Calculated properties

When the reaction Ru(cymene)(chd)* → Ru(cyclo[CH2CHCHCHCHCH])(cymene)* + H* on Ru(0001) precovered with 5.7 NH per nm² (1.59 nm² cell, chd: 1,3-cyclohexadiene, cymene: p-cymene) is calculated with RPBE//rev-vdW-DF2 (remark: the reactant is unbound in this method, so this means little), the activation barrier from the adsorbed reactant is 1.40 eV.